Calculated properties

TaPd [#123] was studied in r2SCAN meta-GGA, where its Debye temperature from elastic wave velocities equals 304.3 K.

Within MACE-MPA-0 (machine-learned potential), BaSrNb4O12 [P2/m] is found to have a Debye temperature from elastic wave velocities of 429.1 K.

Within B3LYP, Zn3Se2Te [#44] is found to have a Debye temperature from elastic wave velocities of 257.2 K.

InGa3PSb3 [Amm2] was studied in PET-MAD-S 1.6 (machine-learned potential), where its Debye temperature from elastic wave velocities equals 241.8 K.

Ba2AgP [#166] was studied in DFT-LDA, where its Debye temperature from elastic wave velocities equals 169.8 K.

Within DFT (PBEsol), ScIn2AlN4 [#166] is found to have a Debye temperature from elastic wave velocities of 620.9 K.

Within r2SCAN meta-GGA, La3PS2 [#71] is found to have a Debye temperature from elastic wave velocities of 325.0 K.

Hg3ZnS2Te2 [Amm2] was studied in PET-MAD-S 1.6+D3(BJ) (machine-learned potential), where its Debye temperature from elastic wave velocities equals 162.5 K.

In2SrCl2Br2 [C2/m] was studied in rVV10, where its Debye temperature from elastic wave velocities equals 110.9 K.

Within optPBE-vdW, RbMg4PAs2 [#123] is found to have a Debye temperature from elastic wave velocities of 275.1 K.

HgGaCl [#156] was studied in r2SCAN+rVV10, where its Debye temperature from elastic wave velocities equals 88.38 K.

Within DFT (PBEsol), RhCu2In [I-4m2] is found to have a Debye temperature from elastic wave velocities of 301.9 K.